DFT results

According to r2SCAN, Ag2Cu4Ni(11-20) (R3m) (6.6 Å film) has a density of electronic states g(E) within roughly 0.2 eV on either side of the Fermi level of 0.391 states/eV per atom, an electron spin polarization in an energy window around EF of -20.42 % and a highest spin moment of any atom of 0.881 Bohr magnetons.
According to HSE06, Br2Zn(110) (I-42d) (6.1 Å film) has a calculated smallest direct gap of 4.658 eV.
According to LDA, neutral cadmium on the zinc site in CdO2Zn (P-4m2) (32-atom cell, from the pure elements) (remark: doubtful: it includes the strain energy of another functional's geometry) has an energy of formation of 0.74 eV.
According to SCAN+rVV10, a palladium substitutional on platinum (next to 12 Pt) in Pt4Rh (R-3m) (1 in 28) has a density of electronic states g(E) within roughly 0.4 eV on either side of the Fermi level of 1.468 states/eV per atom.